Relaxed structures from a DFT study of C on Ge's site in Ge4SeS3 (P-1)

They can include metastable forms and reference structures, such as a clean host or a free molecule. Learned potentials proposed many of the starting structures, and made any amorphous part.

A periodic cell (CGe31S24Se8, charge -2), relaxed in r2SCAN+rVV10 with forces of up to 0.20 eV/Å left:
64
Lattice="2.3529 -11.3034 -0.0003 -11.5463 -0.0593 -0.0006 -3.515 2.8268 -10.6645" pbc="T T T"
Ge -2.247 -1.759 -9.503
Ge -8.04 -1.718 -9.477
Ge -1.09 -7.437 -9.415
Ge -4.523 -4.591 -9.399
Ge -11.438 1.049 -9.427
Ge -5.715 1.077 -9.364
Ge -6.843 -7.317 -9.308
Ge -10.26 -4.67 -9.341
S -3.461 -7.823 -9.065
S -10.388 -2.228 -9.089
S -4.605 -2.185 -9.091
S -13.84 0.605 -9.096
S -8.098 0.711 -9.094
S -9.208 -7.834 -9.026
S -12.651 -5.086 -9.046
S -6.938 -4.917 -9.006
S -10.938 0.618 -7.054
S -9.777 -5.025 -6.96
S -3.985 -4.98 -7.027
Se -1.741 -2.153 -6.984
Se -7.548 -2.096 -6.95
S -5.119 0.644 -6.996
Se -6.331 -7.79 -6.868
Se -0.553 -7.816 -6.884
Ge -3.811 -7.386 -6.677
Ge -1.624 -4.658 -6.67
Ge -10.794 -1.783 -6.703
Ge -5.023 -1.76 -6.653
Ge -8.562 0.97 -6.705
Ge -2.719 0.956 -6.71
Ge -9.605 -7.434 -6.64
Ge -7.406 -4.606 -6.635
Ge -4.051 -9.587 -4.258
Ge -8.862 -1.112 -3.992
Ge -7.671 -6.747 -3.949
Ge -11.051 -3.944 -3.901
Ge -3.033 -1.182 -3.945
Se -12.053 -0.815 -3.855
Ge -9.979 -9.54 -3.841
S -7.565 -9.161 -3.759
Ge -1.872 -6.914 -3.753
Se -5.138 -6.381 -3.791
Ge -5.298 -3.823 -3.837
Se -6.409 -0.733 -3.778
Se -10.925 -6.476 -3.662
S -2.868 -3.588 -3.655
S -8.685 -3.518 -3.637
S -1.81 -9.46 -3.33
C -1.916 -10.432 -1.907
S -4.758 -9.136 -1.855
S -3.175 -0.47 -1.703
S -7.995 -6.363 -1.584
S 0.028 -3.516 -1.569
S -9.305 -0.641 -1.633
S 1.346 -9.196 -1.509
S -2.312 -6.32 -1.49
S -5.698 -3.577 -1.534
Ge -7.176 -9.529 -1.403
Ge -4.718 -6.665 -1.301
Ge -7.994 -3.923 -1.285
Ge -2.377 -3.867 -1.316
Ge -11.661 -1.101 -1.346
Ge -10.335 -6.957 -1.188
Ge -5.891 0.122 -1.191

A periodic cell (CGe31S24Se8, charge -1, atomic moments summing to 0.5 μB), relaxed in r2SCAN+rVV10 with forces of up to 0.14 eV/Å left:
64
Lattice="2.3529 -11.3034 -0.0003 -11.5463 -0.0593 -0.0006 -3.515 2.8268 -10.6645" pbc="T T T"
Ge -13.772 -1.826 -9.491
Ge -8.038 -1.721 -9.469
Ge -1.077 -7.432 -9.416
Ge -4.53 -4.6 -9.387
Ge -11.426 1.045 -9.422
Ge -5.699 1.056 -9.355
Ge -6.87 -7.29 -9.329
Ge -10.256 -4.67 -9.327
S -3.446 -7.836 -9.093
S -10.385 -2.226 -9.087
S -4.596 -2.188 -9.101
S -13.823 0.596 -9.102
S -8.092 0.704 -9.103
S -9.207 -7.827 -9.023
S -12.649 -5.082 -9.027
S -6.946 -4.913 -8.989
S -3.985 -4.988 -7.028
Se -1.726 -2.158 -6.964
S -10.921 0.617 -7.05
S -5.112 0.637 -7.002
Se -6.322 -7.78 -6.92
Se -0.553 -7.823 -6.888
S -9.783 -5.016 -6.947
Se -7.524 -2.097 -6.944
Ge -3.804 -7.393 -6.725
Ge -1.623 -4.663 -6.667
Ge -10.77 -1.786 -6.71
Ge -5.002 -1.77 -6.705
Ge -8.555 0.98 -6.73
Ge -2.713 0.958 -6.727
Ge -9.605 -7.424 -6.639
Ge -7.412 -4.604 -6.613
Ge -4.111 -9.556 -4.188
Ge -2.954 -1.185 -4.038
Ge -8.888 -1.115 -3.964
Ge -9.961 -9.53 -3.855
Ge -7.674 -6.734 -3.943
Ge -11.045 -3.924 -3.895
S -7.553 -9.152 -3.76
Se -5.139 -6.377 -3.791
Ge -5.291 -3.82 -3.841
Se -12.021 -0.806 -3.84
Ge -1.866 -6.876 -3.738
Se -6.433 -0.716 -3.725
Se -10.93 -6.467 -3.646
S -2.852 -3.578 -3.65
S -8.681 -3.512 -3.625
S -1.8 -9.482 -3.383
C -1.96 -10.521 -1.994
S -4.763 -9.121 -1.808
S -3.234 -0.528 -1.744
S -8.002 -6.363 -1.577
S 0.038 -3.516 -1.555
S -9.326 -0.631 -1.604
S 1.331 -9.206 -1.522
S -2.322 -6.313 -1.48
S -5.688 -3.591 -1.535
Ge -7.211 -9.51 -1.392
Ge -4.743 -6.607 -1.288
Ge -7.988 -3.923 -1.273
Ge -2.358 -3.865 -1.302
Ge -11.656 -1.112 -1.324
Ge -10.335 -6.962 -1.17
Ge -5.99 0.088 -1.196

A periodic cell (CGe31S24Se8, charge +1, atomic moments summing to 0.5 μB), relaxed in r2SCAN+rVV10 with forces of up to 0.14 eV/Å left:
64
Lattice="2.3529 -11.3034 -0.0003 -11.5463 -0.0593 -0.0006 -3.515 2.8268 -10.6645" pbc="T T T"
Ge -6.834 -7.396 -9.408
Ge -1.11 -7.415 -9.384
Ge -10.315 -4.655 -9.357
Ge -4.548 -4.633 -9.351
Ge -8.04 -1.751 -9.433
Ge -2.266 -1.772 -9.43
Ge -11.44 1.006 -9.368
Ge -5.694 1.074 -9.344
S -9.218 -7.877 -9.097
S -3.469 -7.824 -9.071
S -12.71 -5.066 -9.059
S -10.412 -2.223 -9.098
S -4.632 -2.19 -9.098
S -13.84 0.593 -9.106
S -8.083 0.678 -9.087
S -6.946 -4.985 -9.044
S -9.789 -5.041 -7.002
S -4.022 -5.002 -6.996
S -10.922 0.603 -7.013
S -5.148 0.642 -7.011
Se -6.368 -7.789 -6.915
Se -0.563 -7.813 -6.915
Se -1.751 -2.153 -6.942
Se -7.547 -2.132 -6.939
Ge -9.601 -7.447 -6.731
Ge -3.857 -7.408 -6.699
Ge -7.415 -4.658 -6.679
Ge -1.649 -4.673 -6.695
Ge -10.778 -1.81 -6.735
Ge -5.03 -1.768 -6.737
Ge -8.549 0.995 -6.714
Ge -2.771 0.973 -6.735
Ge -9.837 -9.614 -4.078
Ge -3.001 -1.171 -4.065
Ge -11.085 -3.868 -3.991
Ge -8.888 -1.12 -3.987
Ge -4.115 -9.498 -3.899
Ge -7.74 -6.758 -3.905
Ge -1.924 -6.75 -3.863
Ge -5.339 -3.828 -3.923
Se -10.985 -6.408 -3.758
Se -6.374 -0.7 -3.769
Se -5.239 -6.344 -3.665
S -8.708 -3.522 -3.673
Se -12.07 -0.815 -3.731
S -7.543 -9.169 -3.589
S -1.649 -9.238 -3.561
S -2.931 -3.526 -3.618
C -0.81 -9.916 -2.176
S 0.764 -9.287 -1.737
S -3.448 -0.278 -1.699
S -4.597 -9.161 -1.561
S -8.197 -6.352 -1.553
S 0.022 -3.544 -1.588
S -5.8 -3.4 -1.572
S -9.203 -0.72 -1.586
S -2.307 -6.326 -1.524
Ge 0.938 -6.654 -1.272
Ge -8.211 -3.888 -1.299
Ge -2.374 -3.888 -1.256
Ge -5.944 -0.947 -1.283
Ge -6.98 -9.617 -1.232
Ge -4.693 -6.735 -1.183
Ge -11.573 -1.175 -1.194

A periodic cell (CGe31S24Se8, charge -1, atomic moments summing to 0.5 μB), relaxed in r2SCAN+rVV10 with forces of up to 0.16 eV/Å left:
64
Lattice="2.3529 -11.3034 -0.0003 -11.5463 -0.0593 -0.0006 -3.515 2.8268 -10.6645" pbc="T T T"
Ge -12.585 -7.505 -9.574
Ge -4.628 -4.47 -9.491
Ge -6.755 -7.382 -9.391
Ge -2.201 -1.797 -9.379
Ge -8.034 -1.749 -9.386
Ge -11.415 1.02 -9.421
Ge -5.619 0.964 -9.368
S -9.139 -7.847 -9.166
Ge -10.41 -4.641 -9.159
S -4.67 -2.076 -9.223
S -13.813 0.592 -9.175
S -3.321 -7.986 -9.089
S -6.989 -4.934 -9.123
S -8.052 0.672 -9.088
S -10.419 -2.243 -9.041
S -1.496 -5.151 -8.818
C -2.518 -5.554 -7.473
S -4 -4.746 -7.189
Se -0.376 -7.902 -7.113
S -10.944 0.668 -7.069
S -5.055 0.585 -7.026
Se -6.33 -7.688 -6.938
S -9.674 -5.079 -6.933
Se -7.537 -2.082 -6.923
Se -1.806 -2.13 -6.928
Ge -9.257 -7.509 -6.773
Ge -4.959 -1.802 -6.819
Ge -2.633 0.826 -6.785
Ge -2.831 -7.359 -6.683
Ge -7.328 -4.59 -6.744
Ge -10.936 -1.739 -6.685
Ge -8.576 1.134 -6.737
Ge -4.149 -9.492 -4.053
Ge -9.931 -9.522 -3.987
Ge -7.682 -6.76 -3.978
Ge -1.931 -6.724 -3.976
Ge -11.11 -3.874 -4.03
Ge -5.318 -3.839 -3.983
Ge -8.855 -1.101 -3.997
Ge -3.072 -1.1 -4.025
Se -10.973 -6.41 -3.793
Se -6.347 -0.712 -3.753
S -7.554 -9.159 -3.702
S -1.773 -9.114 -3.731
Se -5.182 -6.365 -3.748
S -8.732 -3.509 -3.678
S -2.943 -3.488 -3.679
Se -12.117 -0.741 -3.748
S -4.604 -9.161 -1.661
S -0.026 -3.505 -1.651
S -3.478 -0.627 -1.653
S 1.146 -9.119 -1.61
S -8.116 -6.338 -1.609
S -2.366 -6.289 -1.618
S -5.813 -3.503 -1.614
S -9.247 -0.677 -1.613
Ge -1.259 -9.508 -1.357
Ge -6.998 -9.559 -1.338
Ge -4.73 -6.759 -1.253
Ge -10.501 -6.749 -1.291
Ge -8.204 -3.913 -1.317
Ge -2.425 -3.857 -1.31
Ge -11.609 -1.148 -1.253
Ge -5.838 -1.07 -1.261

A periodic cell (CGe31S24Se8, charge -2), relaxed in r2SCAN+rVV10 with forces of up to 0.46 eV/Å left:
64
Lattice="2.3529 -11.3034 -0.0003 -11.5463 -0.0593 -0.0006 -3.515 2.8268 -10.6645" pbc="T T T"
Ge -12.556 -7.336 -9.517
Ge -10.325 -4.633 -9.454
Ge -8.025 -1.754 -9.471
Ge -6.765 -7.375 -9.44
Ge -4.277 -4.558 -9.351
Ge -13.653 -1.807 -9.371
Ge -11.445 1.097 -9.414
Ge -5.681 1.12 -9.417
S -4.521 -2.197 -9.151
S -13.822 0.673 -9.157
S -9.165 -7.783 -9.144
S -3.404 -7.759 -9.099
S -12.607 -5.025 -9.13
S -6.686 -4.964 -9.065
S -10.381 -2.172 -9.149
S -8.066 0.685 -9.094
S -9.699 -4.991 -7.056
S -5.083 0.611 -7.092
S -10.925 0.682 -7.077
Se -6.302 -7.753 -6.952
Se -0.551 -7.711 -7.006
Se -1.737 -2.166 -6.984
Se -7.475 -2.119 -6.997
Ge -9.587 -7.376 -6.752
Ge -10.889 -1.777 -6.784
Ge -4.932 -1.793 -6.79
Ge -2.7 1.032 -6.811
Ge -3.733 -7.506 -6.661
Ge -7.349 -4.626 -6.688
Ge -8.576 1.027 -6.739
S -3.747 -5.104 -6.467
C -2.713 -4.956 -5.002
Ge -2.094 -6.672 -4.273
Ge -3.868 -9.507 -4.05
Ge -11.188 -3.915 -4.094
Ge -9.857 -9.462 -4.019
Ge -7.769 -6.731 -3.97
Ge -5.563 -3.89 -4.012
S -3.104 -3.614 -3.984
Ge -8.94 -1.098 -4.028
Ge -3.266 -0.687 -4.033
S -1.455 -9.589 -3.781
Se -12.243 -0.666 -3.823
Se -6.415 -0.742 -3.785
S -7.487 -9.132 -3.693
Se -11.019 -6.383 -3.75
Se -5.298 -6.375 -3.681
S -8.807 -3.487 -3.717
S -2.356 -6.274 -1.847
S -4.469 -9.167 -1.673
S -0.147 -3.453 -1.725
S -9.311 -0.677 -1.651
S 1.231 -9.138 -1.641
S -8.135 -6.294 -1.614
S -5.893 -3.498 -1.643
S -3.497 -0.766 -1.565
Ge -2.516 -3.924 -1.528
Ge -6.91 -9.559 -1.358
Ge -1.158 -9.605 -1.397
Ge -8.301 -3.87 -1.357
Ge -5.899 -1.088 -1.274
Ge -0.176 -1.03 -1.331
Ge -4.652 -6.764 -1.25
Ge 1.051 -6.714 -1.247

A periodic cell (CGe31S24Se8, charge -2), relaxed in r2SCAN+rVV10 with forces of up to 0.34 eV/Å left:
64
Lattice="2.3529 -11.3034 -0.0003 -11.5463 -0.0593 -0.0006 -3.515 2.8268 -10.6645" pbc="T T T"
Ge -1.115 -7.401 -9.638
Ge -6.755 -7.385 -9.416
Ge -4.608 -4.519 -9.445
Ge -8.046 -1.773 -9.373
Ge -2.207 -1.82 -9.372
Ge -11.419 1.017 -9.44
Ge -5.606 0.99 -9.395
S -9.14 -7.851 -9.185
S -6.992 -4.943 -9.158
Ge -10.467 -4.666 -9.174
S -4.67 -2.088 -9.225
S -13.809 0.574 -9.183
S -3.347 -7.979 -9.137
S -8.042 0.658 -9.101
S -10.418 -2.245 -9.04
S -1.487 -5.144 -8.743
C -2.472 -5.485 -7.375
Se -0.388 -7.894 -7.177
S -3.977 -4.663 -7.171
S -10.946 0.676 -7.083
Se -6.339 -7.69 -6.961
S -9.639 -5.094 -6.96
S -5.067 0.604 -7.048
Se -7.504 -2.104 -6.928
Se -1.792 -2.109 -6.922
Ge -9.276 -7.513 -6.791
Ge -7.287 -4.633 -6.775
Ge -4.918 -1.805 -6.812
Ge -2.664 0.873 -6.801
Ge -8.577 1.13 -6.756
Ge -10.926 -1.732 -6.689
Ge -2.806 -7.247 -6.639
Ge -4.144 -9.465 -4.059
Ge -9.943 -9.523 -3.975
Ge -7.703 -6.752 -3.969
Ge -1.94 -6.696 -3.98
Ge -11.102 -3.892 -4.029
Ge -5.305 -3.863 -3.988
Ge -8.862 -1.1 -3.989
Ge -3.066 -1.121 -4.039
Se -10.955 -6.442 -3.812
Se -6.356 -0.699 -3.765
S -7.569 -9.153 -3.688
S -1.77 -9.096 -3.728
Se -5.202 -6.374 -3.699
S -8.727 -3.509 -3.68
S -2.935 -3.503 -3.668
Se -12.113 -0.75 -3.742
S -4.604 -9.173 -1.666
S -0.01 -3.537 -1.651
S -3.481 -0.646 -1.667
S 1.121 -9.111 -1.604
S -8.126 -6.333 -1.602
S -2.355 -6.319 -1.596
S -5.815 -3.5 -1.624
S -9.241 -0.69 -1.605
Ge -7 -9.559 -1.309
Ge -1.28 -9.521 -1.345
Ge 1.014 -6.673 -1.298
Ge -8.203 -3.909 -1.315
Ge -2.411 -3.892 -1.289
Ge -5.835 -1.071 -1.272
Ge -4.72 -6.78 -1.181
Ge -11.606 -1.157 -1.231

A periodic cell (CGe31S24Se8), relaxed in r2SCAN+rVV10 with forces of up to 0.25 eV/Å left:
64
Lattice="2.3529 -11.3034 -0.0003 -11.5463 -0.0593 -0.0006 -3.515 2.8268 -10.6645" pbc="T T T"
Ge -4.678 -4.325 -9.644
Ge -1.072 -7.426 -9.474
Ge -6.838 -7.355 -9.432
Ge -13.682 -1.807 -9.403
Ge -7.934 -1.704 -9.368
Ge -5.609 0.939 -9.356
Ge -11.397 0.992 -9.438
Ge -9.732 -4.69 -9.262
S -4.616 -2.008 -9.261
S -13.789 0.631 -9.169
S -3.366 -8.033 -9.058
S -9.183 -7.896 -9.145
S -7.145 -4.878 -9.073
S -10.245 -2.349 -9.063
S -8.018 0.693 -9.07
S -1.748 -5.14 -8.761
C -2.829 -5.634 -7.563
S -4.222 -4.785 -7.233
S -10.902 0.587 -7.092
Se -0.462 -7.829 -7.023
Se -6.427 -7.675 -6.956
Se -1.778 -2.139 -6.967
S -5.02 0.545 -7.012
S -9.662 -5.144 -6.907
Se -7.464 -2.058 -6.889
Ge -4.874 -1.827 -6.837
Ge -2.623 0.883 -6.78
Ge -9.194 -7.568 -6.741
Ge -2.977 -7.482 -6.686
Ge -10.869 -1.824 -6.717
Ge -8.575 1.117 -6.725
Ge -7.366 -4.573 -6.581
Ge -9.93 -9.528 -3.989
Ge -4.163 -9.483 -4.026
Ge -7.708 -6.756 -3.958
Ge -1.943 -6.719 -3.973
Ge -11.111 -3.86 -4.017
Ge -8.846 -1.093 -4.005
Ge -3.047 -1.096 -4.034
Ge -5.31 -3.81 -3.948
Se -10.99 -6.418 -3.788
Se -5.202 -6.35 -3.768
Se -12.099 -0.745 -3.755
Se -6.342 -0.702 -3.752
S -7.551 -9.153 -3.703
S -1.776 -9.101 -3.721
S -8.721 -3.509 -3.693
S -2.926 -3.483 -3.684
S -3.471 -0.629 -1.658
S -4.627 -9.137 -1.634
S 1.128 -9.106 -1.615
S -8.128 -6.336 -1.599
S -2.363 -6.291 -1.594
S -5.803 -3.487 -1.599
S 0.002 -3.486 -1.644
S -9.232 -0.679 -1.621
Ge -1.265 -9.527 -1.374
Ge -7.024 -9.562 -1.338
Ge -10.513 -6.74 -1.322
Ge -4.751 -6.731 -1.307
Ge -8.201 -3.903 -1.332
Ge -2.404 -3.828 -1.321
Ge -11.593 -1.128 -1.258
Ge -5.836 -1.053 -1.268

A periodic cell (CGe71S54Se18), relaxed in r2SCAN+rVV10 with forces of up to 0.14 eV/Å left:
144
Lattice="6.8548 8.5378 -10.6638 6.9353 8.5062 10.6651 10.3842 -8.4173 -10.6642" pbc="T T T"
Se 17.843 0.847 -17.577
Ge 14.747 1.212 -17.411
Ge 14.269 -0.903 -14.623
Ge 16.499 1.874 -14.627
Ge 13.095 4.748 -14.597
Ge 18.843 4.76 -14.623
Se 13.24 2.219 -14.407
S 16.64 -0.538 -14.334
S 15.46 5.094 -14.304
S 21.222 5.119 -14.325
S 13.777 -0.593 -12.256
S 10.326 2.222 -12.254
S 11.513 -3.426 -12.247
S 16.095 2.259 -12.248
S 12.59 5.054 -12.234
S 18.364 5.084 -12.247
Ge 11.383 -1.008 -11.97
Ge 10.201 4.641 -11.961
Ge 15.976 4.678 -11.951
Ge 13.719 1.821 -11.916
Ge 12.532 7.471 -11.897
Ge 18.299 7.496 -11.924
Ge 9.283 -1.693 -9.48
Ge 10.519 -7.32 -9.385
Ge 15.116 -1.668 -9.428
Ge 17.41 1.169 -9.351
Ge 8.143 3.955 -9.407
Ge 13.93 3.969 -9.399
Ge 19.676 4.041 -9.414
Ge 22.04 6.818 -9.359
Ge 12.801 -4.557 -9.312
Ge 11.663 1.08 -9.33
Ge 10.49 6.768 -9.337
Ge 16.272 6.807 -9.342
S 12.739 -2.146 -9.097
S 9.264 0.681 -9.054
S 15.018 0.744 -9.066
S 11.552 3.505 -9.054
S 17.302 3.591 -9.054
S 13.878 6.392 -9.063
S 19.643 6.46 -9.07
S 10.387 9.189 -9.054
S 16.176 9.235 -9.053
S 21.954 9.242 -9.097
S 10.334 -4.865 -9.029
S 8.1 6.372 -9.048
C 9.681 -4.443 -7.4
S 7.96 -4.883 -7.198
Se 9.805 -2.488 -7.063
S 12.136 0.59 -6.985
S 6.37 0.702 -7.012
S 11.016 6.337 -6.987
S 5.224 6.356 -6.994
S 16.794 6.412 -6.984
Se 8.633 3.532 -6.918
Se 14.395 3.573 -6.911
Se 20.163 3.649 -6.926
Se 13.256 9.24 -6.921
Se 19.112 9.355 -6.923
Ge 12.329 -1.863 -6.739
Ge 6.513 -1.696 -6.719
Ge 8.744 1.008 -6.706
Ge 14.515 1.021 -6.69
Ge 5.353 3.947 -6.695
Ge 11.145 3.93 -6.693
Ge 16.908 4 -6.682
Ge 7.597 6.729 -6.687
Ge 13.394 6.705 -6.697
Ge 19.182 6.798 -6.697
Ge 9.967 9.612 -6.694
Ge 15.766 9.643 -6.693
Ge 14.229 -1.02 -3.952
Ge 5.051 1.854 -3.95
Ge 10.821 1.875 -3.96
Ge 16.585 1.915 -3.956
Ge 7.281 4.612 -3.957
Ge 13.069 4.641 -3.965
Ge 18.827 4.681 -3.957
Ge 9.644 7.536 -3.956
Ge 15.426 7.553 -3.963
Ge 11.884 10.303 -3.957
Ge 17.666 10.324 -3.958
Ge 14.246 13.219 -3.951
Ge 8.449 -1.053 -3.933
Se 10.956 -0.663 -3.757
Se 5.197 -0.675 -3.728
S 7.425 2.208 -3.657
S 13.193 2.239 -3.66
S 18.963 2.275 -3.678
Se 4.018 4.982 -3.731
Se 9.785 5.003 -3.737
Se 15.564 5.032 -3.685
S 12.015 7.901 -3.668
S 17.8 7.921 -3.665
Se 8.626 10.65 -3.721
Se 14.393 10.692 -3.73
S 16.621 13.572 -3.655
S 2.282 -0.655 -1.589
S 8.056 -0.629 -1.57
S 13.822 -0.611 -1.593
S 4.554 2.171 -1.586
S 10.336 2.194 -1.591
S 16.109 2.207 -1.58
S 6.874 5.028 -1.589
S 12.634 5.068 -1.603
S 9.155 7.849 -1.583
S 14.918 7.891 -1.6
S 11.485 10.706 -1.585
S 13.752 13.536 -1.581
Ge 2.159 1.772 -1.321
Ge 7.95 1.793 -1.298
Ge 13.72 1.818 -1.301
Ge 10.267 4.615 -1.252
Ge 6.764 7.451 -1.312
Ge 12.53 7.487 -1.311
Ge 11.362 13.128 -1.302
Ge 4.498 4.584 -1.247
Ge 16.075 4.619 -1.173
Ge 9.106 10.265 -1.235
Ge 14.878 10.296 -1.248
Ge 13.698 15.951 -1.243
Ge 13.951 4.009 1.188
Ge 10.459 6.809 1.237
Ge 5.905 1.098 1.262
Ge 11.696 1.148 1.267
Ge 8.22 3.928 1.31
Ge 12.79 9.629 1.29
S 5.829 3.515 1.598
S 11.608 3.572 1.588
S 8.086 6.351 1.594
S 13.845 6.41 1.57
S 10.403 9.224 1.588
S 12.695 12.047 1.6
S 2.95 3.473 3.687
S 8.758 3.511 3.675
Se 5.178 6.363 3.733
Se 10.944 6.421 3.725
S 7.547 9.165 3.672
Ge 5.329 3.835 3.966
Ge 11.123 3.897 3.956
Ge 7.691 6.763 3.964
Ge 9.921 9.534 3.965
Ge 9.627 7.436 6.714
Se 6.351 7.8 6.935

A periodic cell (CGe71S54Se18, charge +2), relaxed in r2SCAN+rVV10:
144
Lattice="6.8548 8.5378 -10.6638 6.9353 8.5062 10.6651 10.3842 -8.4173 -10.6642" pbc="T T T"
Ge 17.334 1.119 -20.047
Se 17.812 0.854 -17.571
Ge 14.727 1.102 -17.457
Ge 14.267 -0.899 -14.616
Ge 16.491 1.876 -14.568
Ge 13.095 4.758 -14.578
Ge 18.842 4.77 -14.584
Se 14.396 -3.428 -14.371
Se 13.238 2.231 -14.405
S 16.632 -0.538 -14.299
S 15.458 5.098 -14.281
S 21.222 5.131 -14.295
S 13.754 -0.588 -12.253
S 11.46 -3.426 -12.231
S 10.332 2.24 -12.231
S 16.081 2.263 -12.209
S 12.592 5.063 -12.221
S 18.361 5.093 -12.221
Ge 11.381 -0.988 -11.98
Ge 13.701 1.839 -11.91
Ge 10.209 4.665 -11.95
Ge 15.968 4.689 -11.925
Ge 12.52 7.478 -11.887
Ge 18.277 7.505 -11.913
Ge 9.15 -1.559 -9.703
Ge 15.161 -1.634 -9.418
Ge 8.118 3.982 -9.388
Ge 13.909 3.988 -9.387
Ge 19.664 4.037 -9.4
Ge 22.008 6.77 -9.351
Ge 12.913 -4.5 -9.291
Ge 11.645 1.108 -9.345
Ge 17.41 1.192 -9.338
Ge 10.471 6.779 -9.322
Ge 16.246 6.817 -9.333
S 12.77 -2.122 -9.119
S 9.235 0.75 -9.054
S 15.022 0.766 -9.059
S 17.292 3.609 -9.054
S 19.621 6.456 -9.061
S 21.93 9.216 -9.124
S 10.343 -4.886 -8.954
S 11.531 3.523 -9.038
S 8.072 6.405 -9.024
S 13.853 6.411 -9.041
S 10.367 9.204 -9.045
S 16.15 9.245 -9.048
C 9.429 -4.235 -7.654
Se 9.788 -2.461 -7.062
S 7.999 -4.901 -7.048
S 12.144 0.6 -6.999
S 6.345 0.715 -6.982
S 5.198 6.364 -6.977
S 10.994 6.353 -6.97
S 16.773 6.424 -6.979
Se 15.538 -2.029 -6.907
Se 8.62 3.557 -6.896
Se 14.387 3.585 -6.905
Se 20.152 3.667 -6.904
Se 13.237 9.249 -6.895
Se 19.103 9.371 -6.946
Ge 12.389 -1.811 -6.775
Ge 6.477 -1.683 -6.695
Ge 8.712 1.036 -6.676
Ge 14.528 1.046 -6.688
Ge 5.339 3.949 -6.673
Ge 11.133 3.947 -6.681
Ge 16.904 4.008 -6.69
Ge 7.572 6.73 -6.659
Ge 13.372 6.715 -6.683
Ge 19.152 6.807 -6.693
Ge 9.958 9.617 -6.692
Ge 15.75 9.648 -6.69
Ge 5.048 1.856 -3.951
Ge 10.793 1.876 -3.96
Ge 16.602 1.909 -3.963
Ge 8.439 -1.052 -3.906
Ge 14.225 -1.013 -3.934
Ge 7.286 4.614 -3.928
Ge 13.058 4.623 -3.939
Ge 18.829 4.677 -3.949
Ge 9.663 7.535 -3.919
Ge 15.419 7.59 -3.925
Ge 11.894 10.289 -3.908
Ge 17.659 10.353 -3.939
Ge 14.249 13.217 -3.929
Se 15.554 5.046 -3.76
Se 5.191 -0.671 -3.721
Se 10.947 -0.654 -3.75
Se 16.731 -0.613 -3.708
S 13.183 2.239 -3.662
S 18.969 2.275 -3.665
Se 9.803 5.007 -3.685
S 17.786 7.938 -3.654
Se 8.623 10.659 -3.692
Se 14.399 10.688 -3.681
S 7.42 2.209 -3.646
S 12.043 7.878 -3.593
S 16.621 13.577 -3.645
S 2.28 -0.653 -1.571
S 8.041 -0.631 -1.553
S 13.81 -0.585 -1.574
S 4.558 2.169 -1.581
S 10.312 2.179 -1.585
S 16.101 2.251 -1.582
S 6.858 5.026 -1.559
S 9.152 7.848 -1.56
S 13.757 13.548 -1.556
S 12.609 5.065 -1.488
S 14.939 7.901 -1.512
S 11.479 10.713 -1.55
Ge 2.169 1.772 -1.31
Ge 7.92 1.785 -1.285
Ge 13.712 1.816 -1.33
Ge 16.032 4.657 -1.318
Ge 6.759 7.459 -1.283
Ge 11.363 13.136 -1.276
Ge 4.494 4.575 -1.235
Ge 10.176 4.573 -1.198
Ge 12.517 7.553 -1.226
Ge 9.096 10.274 -1.211
Ge 14.901 10.352 -1.196
Ge 13.706 15.954 -1.231
Ge 13.675 4.194 0.712
Ge 11.655 1.164 1.241
Ge 5.884 1.112 1.288
Ge 8.183 3.951 1.334
Ge 10.431 6.834 1.262
Ge 12.761 9.648 1.318
S 11.485 3.589 1.542
S 13.776 6.493 1.517
S 5.783 3.531 1.639
S 8.066 6.371 1.62
S 10.383 9.241 1.618
S 12.68 12.069 1.618
S 2.937 3.5 3.711
S 8.73 3.521 3.695
S 7.531 9.184 3.693
Se 10.912 6.442 3.75
Ge 5.32 3.86 4.014
Ge 11.092 3.922 3.953
Ge 7.675 6.788 3.993
Ge 9.901 9.556 4.001
Ge 9.62 7.443 6.728
